Calculated properties

HSE predicts that wurtzite-derived Mg2N3P (-2.4% biaxial strain in the (100) plane) has a distance from N to its farthest first-shell neighbor of 1.665 Å and an ε_⊥ (normal to the (100) plane) of 1.786 %.
HSE06+D3 predicts that C4H10N4O2 in P-1 has a distance from N to its farthest first-shell neighbor of 1.021 Å.
HSE06+D3 predicts that C4H5N3O2 in P1 has a distance from N to its farthest first-shell neighbor of 1.450 Å.
r²SCAN gives AgC2N3 in Pnma (+2.4% biaxial strain in the (100) plane) a distance from N to its farthest first-shell neighbor of 1.288 Å and an ε_⊥ (normal to the (100) plane) of -1.216 %.